Computed values

## (101)-oriented tetragonal CaBaSb surface (P4/nmm), thickness t = 12.9 Å
HSE06 hybrid DFT results
work function: 3.15 eV

## monoclinic TlCaI3 (P2_1/m), sheet, 4 layers thick
HSE06 hybrid DFT results
ionization potential: 6.38 eV

## rhombohedral Al2Ga5InAs8 (R3m), Pb-on-Al substitution (Pb_Al) (site 1 of 2), 1 in every 6 substituted
r²SCAN+rVV10 results
remark: doubtful
net spin moment of the cell: 0.375 μB
largest spin moment on one atom: 0.043 μB

## monoclinic Mo2W4C3 (Cm)
r²SCAN+rVV10 results
remark: doubtful: it includes the strain energy of another functional's geometry
energy of formation: -0.08 eV per atom

## BaW4O12 (Im-3m), Ti substituting for W, 1 in 8
PET-OMAD-S (machine-learned potential) results
substitution energy: -1.86 eV

## cubic AgAuScY (F-43m)
DFT (PBEsol) results
density of states within about 0.2 eV of the Fermi level: 0.740 states/eV per atom
mean Fermi velocity: 3.949 10⁵ m/s
shear modulus (Hill average): 24.59 GPa
Young's modulus (Hill average): 67.88 GPa
elastic constant C11: 125.1 GPa
elastic constant C12: 78.73 GPa

## (100)-oriented tetragonal Ga4NAs2Sb surface (I-42m), thickness t = 11.0 Å
DFT (PBEsol) results
work function: 4.82 eV

## hexagonal Ni6RhFe (P-6m2), neutral Fe on the Ni site (Fe_Ni) (site 2 of 2), 24-atom simulation cell
DFT (PBEsol) results
density of states within about 0.4 eV of the Fermi level: 1.162 states/eV per atom
spin polarisation near the Fermi level: -47.98 %
net spin moment of the cell: 24.48 μB
largest spin moment on one atom: 2.931 μB

## YTe2 (P4/nmm)
r2SCAN meta-GGA results
energy of formation: -1.36 eV per atom

## hexagonal Sn3AlZr5 (P6_3/mcm), Si-on-Al substitution (Si_Al), 1 in every 4 substituted
HSE06 hybrid DFT results
density of states within about 0.4 eV of the Fermi level: 0.506 states/eV per atom

## monoclinic Cd2OS (Cm)
HSE06 hybrid DFT results
lattice constant a: 12.85 Å
lattice constant b: 3.880 Å
lattice constant c: 6.632 Å
β of the conventional cell: 101.6 °

## triclinic GaAlPd4S6 (P1)
HSE06 hybrid DFT results
remark: doubtful: it includes the strain energy of another functional's geometry
energy of mixing from Pd2GaS3 and Pd2AlS3 in the Cm structure: -0.208 meV/atom